Calculated properties

crystal & symmetry & method & spin polarization P close to the Fermi level [%] & largest on-site spin moment [Bohr magnetons] & observed \\
\hline
NiAgF4 & Cmmm & r²SCAN & 91.13 & 1.430 & - \\
FeSn2 (iron distannide) & Fddd & GGA-PBEsol & -26.13 & 1.737 & FeSn2 (C16 (CuAl2 type), I4/mcm): ordered moment 1.64 μB (for Fe, 5 K) \\